First-principles data

Compound & Space group & System & Method & Remark & Result \\
\hline
FeMo4S8 & F-43m & - & WC & - & electronic DOS in a window of about ±0.4 eV centered on the Fermi energy 0.631 states/eV per atom; spin polarisation of the electronic states near the Fermi level -13.23 %; maximum local spin moment 3.316 Bohr magnetons \\
Mo3Se8Ta & Imm2 & - & GFN1-xTB (tight binding) & - & electronic DOS in a window of about ±0.4 eV centered on the Fermi energy 0.309 states/eV per atom \\
MnPt6Si & P4/mmm & - & PBEsol & not the ground state & electronic DOS in a window of about ±0.4 eV centered on the Fermi energy 0.674 states/eV per atom \\
HfMn2O9Sr3 & P4mm & -2.25% biaxial strain in the (001) plane, other dimensions held & PBEsol & - & electronic DOS in a window of about ±0.4 eV centered on the Fermi energy 0.272 states/eV per atom; spin polarisation of the electronic states near the Fermi level -21.53 %; maximum local spin moment 2.594 Bohr magnetons; strain energy 14.47 meV atom⁻¹; average in-plane stress (σxx + σyy)/2 (tensile > 0) -9.068 GPa \\